According to r2SCAN, orthorhombic BiLuO<sub>3</sub> [Pnma] has an electronic permittivity by r2SCAN of 5.33.
At the r2SCAN level, tetragonal As<sub>2</sub>Ba<sub>2</sub>O<sub>2</sub>Zn<sub>3</sub> [I4/mmm] shows an electronic permittivity by r2SCAN of 8.54.
According to r2SCAN, orthorhombic ISY [Pmmn] has an electronic permittivity by r2SCAN of 4.52.
At the r2SCAN level, orthorhombic As<sub>2</sub>Os<sub>3</sub>P<sub>4</sub> [Pnnm] shows an electronic permittivity by r2SCAN of 16.83.